Calculated properties

Q: What does r2SCAN+rVV10 give for KNaTe (space group P4/nmm)?
A: The absolute ratio of negative- to positive-Grüneisen mode contributions to thermal expansion at room temperature, calculated with r²SCAN is 0.0 % and the adiabatic barocaloric coefficient dT/dp at room temperature from r2SCAN with van der Waals corrections is 22.1 K/GPa.